Simulation summary

Task: estimate the r2SCAN result for NbOsRb2O6 (R-3m, No. 166).
Answer: maximum local moment m_max 1.23 Bohr magnetons, μ_0M 0.00 T and energy by which FM order is favored over the best competing order -131 meV per magnetic atom

Q: What does r2SCAN give for Hf3Ta2Ir3C (P63/mcm)?
A: The E_form is -0.8 eV per atom.

Q: What does r2SCAN give for Co2TiSb (Fm-3m)?
A: The maximum local moment m_max is 1.40 Bohr magnetons, the μ_0M is 0.63 T, the modulus of the electron spin polarization P(E_F) is 99 % and the energy by which FM order is favored over the best competing order is 55 meV per magnetic atom.
In the lab, Co2TiSb (Fm-3m) shows a saturation moment per atom of 0.405 μB (low temperature compared to Tc, SQUID magnetometry).

Q: What does r2SCAN give for MgAg2Cl4 (Cmmm, No. 65)?
A: The mean atomic volume is 24 Å3/atom.

Q: What does PBE give for SnHgBa (P63/mmc, No. 194)?
A: The net magnetization is 0.0 μB/atom.

Task: estimate the PBEsol, harmonic result for Rb3Cl2 (R-3m, No. 166).
Answer: lowest non-acoustic phonon frequency at Γ using the PBEsol functional (negative values denote imaginary modes) 32 cm-1, highest Γ-point phonon frequency without LO-TO splitting (PBEsol) 143 cm-1, lowest cell-doubling zone-boundary phonon frequency from PBEsol (imaginary frequencies given as negative) 7 cm-1, most negative imaginary-mode wavenumber calculated with the PBEsol functional (0 if none) 0 cm-1, PBEsol highest phonon frequency ω_max 143 cm-1 and average phonon frequency (PBEsol) 76 cm-1

Q: What does the free ion's multiplets give for Ga2Cd2Sm (Pmma, No. 51)?
A: The effective magnetic moment of the free f ion at room temperature is 1.6 Bohr magnetons.

Q: What does r²SCAN+U give for Na3Mo2Br9 (Cm)?
A: The mean atomic volume is 31 Å3/atom.

Task: estimate the r2SCAN result for AlGd2BC2 (R-3m, No. 166).
Answer: net magnetization 0.0 μB/atom

Q: What does r2SCAN give for TaNaSe3 (Pnma, No. 62) (NSP calculation)?
A: The density ρ is 6.01 g/cm³ and the cohesive energy is 4.33 eV per atom.

Q: What does PBEsol give for SnTl3F5 (I4, No. 79)?
A: The net magnetization is 0.0 μB/atom.

Task: estimate the PET-OMat result for CePt4Al4 (P4/nmm) (temperature: 1600).
Answer: mean CLTE, 300 K to 1600 K (MD, universal potential) 16.6 10⁻⁶/K and max-to-min spread Δα of the unit-cell axial expansivities between 300 and 1600 K in MD simulations using a universal potential 23.4 10⁻⁶/K